Compound, Symmetry, Case, Functional, Remark, Result
beta-Si3N4, P63/m, "N on Si's site, charge 0, spin 1/2, about C1 symmetry, nucleus: Si with 4 N at 1.71 to 1.77 Å, 2.63 Å from the atom with the most spin", r²SCAN on HSE06 geometries, -, net spin within the atom's Voronoi cell 0.015 electrons
HfZrO4, Pc, "Ti on Hf's site, polar orthorhombic phase, Hf and Zr in alternate (001) planes, charge +2, spin 1, about C1 symmetry, nucleus: Hf with 7 O at 2.11 to 2.22 Å, 3.28 Å from the atom with the most spin", HSE06, "a lower, rearranged state exists", net spin within the atom's Voronoi cell -0.008 electrons; atomic p spin population ρ_p (PAW sphere) -0.001 electrons; d contribution to the site's PAW-sphere spin magnetisation -0.008 electrons
diamond cubic silicon, No. 227, "N_Si-C_Si associate, charge 0, spin 1/2, about C3v symmetry, nucleus: Si with 4 Si at 2.35 to 2.40 Å, 3.74 Å from the atom with the most spin, mean of 6 alike", DD-PBE0 on HSE06 geometries, sensitive to the k-mesh, net spin within the atom's Voronoi cell 0.012 electrons
4H-silicon carbide, -, "F_i-F_i associate, 4H polytype, charge -1, spin 1/2, about Cs symmetry, nucleus: Si with 4 C at 1.85 to 1.89 Å, 4.36 Å from the atom with the most spin, mean of 2 alike", r²SCAN on HSE06 geometries, this charge is never the stable one, net spin within the atom's Voronoi cell 0.012 electrons
α-quartz SiO2, P3221, "Au on Si's site, charge +1, spin 1, about C1 symmetry, nucleus: Au with 4 O at 1.87 to 1.89 Å, part of the defect and with the most spin", HSE06, -, net spin within the atom's Voronoi cell 0.393 electrons; l = 0 projected spin population in the atom's PAW sphere -0.012 electrons; atomic p spin population ρ_p (PAW sphere) 0.021 electrons; d contribution to the site's PAW-sphere spin magnetisation 0.374 electrons
sinoite (disilicon dinitride oxide), -, "Va_N-F_O associate, charge -1, spin 1/2, about C1 symmetry, nucleus: Si with 1 O at 1.63 Å and 3 N at 1.72 to 1.73 Å, 2.99 Å from the atom with the most spin", PBEsol on HSE06 geometries, -, net spin within the atom's Voronoi cell 0.013 electrons
diamond-cubic germanium, -, "Va_Ge-Va_Ge associate, at the measured lattice, charge -2, spin 1, about C2h symmetry, nucleus: Ge with 4 Ge at 2.45 to 2.46 Å, 6.19 Å from the atom with the most spin, mean of 4 alike", r²SCAN on HSE06 geometries, the ground state is unsure; probably depends on the cell's size, net spin within the atom's Voronoi cell 0.016 electrons
C, Fd-3m, "O on C's site, charge -1, spin 1/2, about Cs symmetry, nucleus: C with 4 C at 1.49 to 1.55 Å, 1.49 Å from the atom with the most spin", r²SCAN on HSE06 geometries, -, net spin within the atom's Voronoi cell -0.007 electrons
monoclinic hafnium oxide, -, "P_Hf center, charge 0, spin 1/2, about C1 symmetry, nucleus: Hf with 7 O at 2.03 to 2.23 Å, 3.44 Å from the atom with the most spin", r²SCAN on HSE06 geometries, this charge is never the stable one, net spin within the atom's Voronoi cell 0.008 electrons
cassiterite (tin dioxide), -, "Va_Sn center, charge -3, spin 1/2, about C1 symmetry, nucleus: Sn with 6 O at 2.06 to 2.07 Å, 3.56 Å from the atom with the most spin", DD-PBE0 on HSE06 geometries, -, net spin within the atom's Voronoi cell -0.001 electrons
zinc-blende Si0.5Ge0.5, -, "H_i-Va_Si associate, an ordered alloy, charge 0, spin 1/2, about Cs symmetry, nucleus: Si with 4 Ge at 2.40 to 2.41 Å, 6.08 Å from the atom with the most spin, mean of 2 alike", DD-PBE0 on HSE06 geometries, -, net spin within the atom's Voronoi cell 0.019 electrons
InGaZnO4, P2/m, "Sn on In's site next to a vacancy of Ga, Ga and Zn ordered in rows, charge -1, spin 1/2, on the In site with 6 O at a mean 2.19 Å, about C1 symmetry, nucleus: Zn with 4 O at 1.94 to 2.00 Å, 1.97 Å from the atom with the most spin", r²SCAN on HSE06 geometries, -, net spin within the atom's Voronoi cell 0.016 electrons
tetragonal HfSiO4 (hafnium silicate), No. 141, "Va_Hf center, charge -3, spin 1/2, about Cs symmetry, nucleus: Hf with 8 O at 2.08 to 2.30 Å, 4.23 Å from the atom with the most spin", r²SCAN on HSE06 geometries, this charge is never the stable one, net spin within the atom's Voronoi cell 0.000 electrons
baddeleyite (zirconia), -, "H_i-H_i associate, charge -1, spin 1/2, about C1 symmetry, nucleus: Zr with 7 O at 2.05 to 2.28 Å, 5.72 Å from the atom with the most spin", r²SCAN on HSE06 geometries, this charge is never the stable one, net spin within the atom's Voronoi cell 0.007 electrons